Compound, Symmetry, System, Method, Remark, E_abs for hole photoemission to the valence band from q = -2 (vertical) [eV]
monoclinic hafnium dioxide, P21/c, "Li_Hf center, net spin 1 μB at charge -2 and 0 μB at charge -3", HSE, one charge is never the lowest (negative U); the host also self-traps holes; such energies were too low in their lab check, 2.89